{"compound": "Ca2HoTaO6", "space_group": "P21/c", "method": "r2SCAN meta-GGA", "DOS effective mass md* of the conduction band [m_e]": 1.0, "300 K effective density of conduction-band states NC [per cm³]": 2.6e+19, "energy of the next conduction band above the lowest one [eV]": 0.08, "hole effective mass mh* [m_e]": 4.2, "mh* (DOS) [m_e]": 9.5, "valence band effective density of states Nv at 300 K [per cm³]": 7.3e+20}
{"compound": "K2PdBr5", "space_group": "I4mm", "method": "r2SCAN+rVV10", "DOS effective mass md* of the conduction band [m_e]": 0.93, "300 K effective density of conduction-band states NC [per cm³]": 2.3e+19, "energy offset of the next same-spin conduction band [eV]": 0.88, "hole effective mass mh* [m_e]": 1.3, "mh* (DOS) [m_e]": 2.0, "valence band effective density of states Nv at 300 K [per cm³]": 6.9e+19}
{"compound": "Cu2HfTe2S", "space_group": "C2/m", "method": "r2SCAN meta-GGA", "DOS effective mass md* of the conduction band [m_e]": 1.4, "300 K effective density of conduction-band states NC [per cm³]": 4.1e+19, "energy of the next conduction band above the lowest one [eV]": 0.37, "hole effective mass mh* [m_e]": 0.36, "mh* (DOS) [m_e]": 0.68, "valence band effective density of states Nv at 300 K [per cm³]": 1.4e+19}
{"compound": "Tl3DyBi2Se6", "space_group": "C2/m", "method": "r2SCAN+rVV10", "DOS effective mass md* of the conduction band [m_e]": 0.30, "300 K effective density of conduction-band states NC [per cm³]": 4.2e+18, "energy of the next conduction band above the lowest one [eV]": 0.79, "hole effective mass mh* [m_e]": 0.79, "mh* (DOS) [m_e]": 0.99, "valence band effective density of states Nv at 300 K [per cm³]": 2.5e+19}
{"compound": "K2ThSnTe4", "space_group": "P2/m", "method": "r2SCAN+rVV10", "DOS effective mass md* of the conduction band [m_e]": 1.3, "300 K effective density of conduction-band states NC [per cm³]": 3.9e+19, "energy of the next conduction band above the lowest one [eV]": 0.64, "hole effective mass mh* [m_e]": 0.79, "mh* (DOS) [m_e]": 1.3, "valence band effective density of states Nv at 300 K [per cm³]": 3.6e+19}
{"compound": "Lu3U2O10", "space_group": "C2/m", "method": "r2SCAN+U", "DOS effective mass md* of the conduction band [m_e]": 3.4, "300 K effective density of conduction-band states NC [per cm³]": 1.5e+20, "energy offset of the next same-spin conduction band [eV]": 0.55, "energy offset to the CBM of the other spin channel [eV]": 0.94, "hole effective mass mh* [m_e]": 8.5, "mh* (DOS) [m_e]": 12}
{"compound": "CsPmMgTe3", "space_group": "P21/m", "method": "r2SCAN+rVV10", "DOS effective mass md* of the conduction band [m_e]": 0.86, "300 K effective density of conduction-band states NC [per cm³]": 2e+19, "energy of the next conduction band above the lowest one [eV]": 0.40, "hole effective mass mh* [m_e]": 0.91, "mh* (DOS) [m_e]": 1.8, "valence band effective density of states Nv at 300 K [per cm³]": 6.1e+19}
{"compound": "CrV2MoO6", "space_group": "R3", "method": "r2SCAN+U", "DOS effective mass md* of the conduction band [m_e]": 29, "300 K effective density of conduction-band states NC [per cm³]": 4e+21, "energy offset of the next same-spin conduction band [eV]": 0.20, "hole effective mass mh* [m_e]": 4.6, "mh* (DOS) [m_e]": 6.0, "valence band effective density of states Nv at 300 K [per cm³]": 3.7e+20}